Calculated properties

With rev-vdW-DF2, we obtain for H$_{2}$* dissociation to 2 H* on NH/Ir(111) at a coverage of 7.8 NH/nm² (in-plane cell area 1.03 nm²) (remark: this method missed its lab check on clean surfaces' barriers; the layer rearranges into a lower form than its reference; the layer has a lower arrangement that the search missed; the barrier may be too high, as the path starts above the reactants' lowest state; counts from the reactant's rearranged layer; the top may be too high, as its layer is in a higher form than the reactant's; the saddle is mainly another motion than the bond's breaking) an activation energy from the adsorbed reactant of 0.63 eV.